Calculated properties

At the HSE level, Ti4InC2P [P-6m2] shows a density of states within about 0.4 eV of the Fermi level of 0.362 states/eV per atom.